Compound; Symmetry; Theory; Remark; Highest-frequency Γ mode without LO–TO splitting [1/cm]
Nb2GeC MAX phase; P63/mmc; HSE06; without LO-TO splitting; 634